Computed values

Within r2SCAN meta-GGA, Si: the Si(001) surface with 1 C, 1 Ge and 1 H added, structure ce3a70 is found to have a ΔE vs. initial structure of -0.40 eV.